Simulation summary

At the PBEsol level, Y₅InTe₄(100) surface (I4/m) (t_film = 9.6 Å) shows a D(E) averaged from about 0.2 eV below to about 0.2 eV above E_F of 0.520 states/eV per atom.

According to r2SCAN, a neutral V(Zn) center in Sc₃Zn₂Ga (P3̄m1) (36-site supercell) has an avg. 1NN radial relaxation around the defect (+ outward, − inward) of -0.030 Å and a largest displacement magnitude among host-lattice atoms of 0.114 Å.

At the r2SCAN level, Hf₂TlC MAX phase shows a mean atomic volume of 17.8 Å^3/atom.

According to vdW-DF3-opt2, an Au(Ag) center in SrAgZn₂In (C2) (1/5 substitution) has a D(E) averaged from about 0.4 eV below to about 0.4 eV above E_F of 0.500 states/eV per atom.